DFT results

DD-PBE0 on HSE06 geometries run on 3C-SiC, Va_{C}-Al_{Si} pair, 3C polytype, charge 0, spin 1/2, about Cs symmetry, nucleus: Si with 3 C at 1.86 to 1.91 Å, 3.22 Å from the atom with the most spin, mean of 2 alike finished: local spin population from Voronoi analysis = 0.107 electrons
harmonic transition-state theory on RPBE//rev-vdW-DF2 run on the reaction Mo(NH3)(PF3)4* → Mo(NH3)(PF3)3* + PF3* on Mo/N-terminated β-Mo2N(001) (remark: only an estimate, as no saddle converged) finished: base-10 logarithm of the forward reaction rate constant in s⁻¹ at 200 °C = 5.5, base-10 logarithm of the forward reaction rate constant in s⁻¹ at 300 °C = 6.7, base-10 logarithm of the forward reaction rate constant in s⁻¹ at 400 °C = 7.5, log10 of the backward rate constant in site⁻¹ s⁻¹ at 300 °C and unit coverages = -3.7
harmonic transition-state theory on rev-vdW-DF2 run on reaction Ru(Me-amd)2(CO)2* → Ru(Me-amd)2(CO)* + CO* on Ru(10-15) precovered with 5.9 Si per nm², 1.69 nm² cell, Me-amd: N,N'-dimethylacetamidinate (remark: this method missed its lab check on clean surfaces' barriers; no saddle, as the path falls straight to the products; may be too fast, as any rise to the separated fragments isn't counted) finished: log10 γ at 300 °C, γ = reaction probability per gas-surface collision = 0.0
PBEsol ΔSCF on r²SCAN+rVV10 geometries run on clean (111) surface of platinum, surface Pt atom (bonded to H and 9 Pt, and to Ge of the adsorbate; 0.1 Å above the adsorbate-free surface's top heavy atom; one of 3 alike) beside reacted GeH4 (split into GeH (on Pt) and 3 × H (on Pt)), adsorbed at a surface density of 0.94 × 10¹⁴ per cm² (remark: its lab check passed, but had no case like this; other products may be lower) finished: Pt 4f7/2 BE (vs. EF, one-point calibration to experiment) = 71.47 eV, EB(Pt 4f7/2) − EB(substrate Pt 4f7/2) = 0.40 eV
PBEsol on HSE06 geometries run on amorphous In2O3 with an amorphous HfO2 overlayer, O vacancy with added F (charge +1; 5.5 Å into the amorphous HfO2 from the interface; nearest its centre are F at 0.0 Å, Hf at 2.1 Å and Hf at 2.1 Å) in a stack (remark: atoms' shifts narrowly missed their lab check; one small model of the interface) finished: defect-induced O 1s core-level binding-energy shift without final-state effects, for an individual atom 3.4 Å from the defect centre = 0.11 eV, defect-induced O 1s core-level binding-energy shift without final-state effects, for an individual atom 3.5 Å from the defect centre = 0.12 eV, defect-induced O 1s core-level binding-energy shift without final-state effects, for an individual atom 3.6 Å from the defect centre = 0.16 eV
DFT-HSE06 run on oxygen interstitial near the heterointerface of an amorphous ZrO2 film on amorphous Al2O3, depth 5.3 Å in amorphous ZrO2 measured from interface 1, bonds to 1 O and 2 Zr in the +2 charge state and to 3 Zr in the -2 state (remark: one site in one model; not converged with the cell's size; its depth differs with its charge; this method missed its lab check) finished: thermodynamic transition level ε(0/-2) relative to the valence band maximum of amorphous ZrO2 = 1.72 eV, trap level (0/-2) below EC of a-ZrO2 = 3.35 eV, thermodynamic transition level ε(0/-2) relative to the valence band maximum of amorphous Al2O3 = 1.74 eV, trap level (0/-2) below EC of a-Al2O3 = 3.70 eV
harmonic transition-state theory on optB88-vdW//rev-vdW-DF2 run on SiCl2I_ad → SiClI_ad + Cl_ad on TiSi2(021) (C49 phase, Si termination, axes b > c > a) (remark: the same calculation in rev-vdW-DF2 missed its lab check on barriers; the surface itself rearranges; further bonds break past the saddle) finished: log10 of the backward rate constant in site⁻¹ s⁻¹ at 300 °C and unit coverages = 7.4
DFT (LDA) run on K_Ba–V_O co-doped perovskite BaTiO3 (2 K_Ba and 1 V_O in 8 formula units), minimum-energy configuration among those sampled, fully optimized, Cm symmetry, a ≤ b ≤ c in pseudocubic notation (remark: the same calculation in r2SCAN+rVV10 missed its lab check; the cell is polar, so this may be a frozen ferroelectric's response) finished: soft TO mode frequency for E ∥ a = 161 1/cm, soft-mode wavenumber along b = 161 1/cm, soft-mode frequency along the c axis = 166 1/cm, ratio of the soft-mode dielectric strength to the ionic permittivity along a = 0.23, proportion of the ionic dielectric response along b arising from the soft phonon = 0.23, fraction of the c-axis ionic permittivity due to the soft mode = 0.12